Calculated properties

Q: What does PBEsol on HSE06 bands give for electrons in beta-GaS (P63/mmc) (remark: Along at least one direction, the mobility isn't converged; The power factor isn't converged with the carriers' mesh of wavevectors)?
A: The conductivity effective mass along a at 300 K is 0.48 mₑ and the inertial (conductivity) effective mass parallel to c at 300 K is 0.65 mₑ.

Task: estimate the r2SCAN result for alpha-TiAu.
Answer: Tc (μ* = 0.10) 0.00 K and Tc (μ* = 0.16) 0.00 K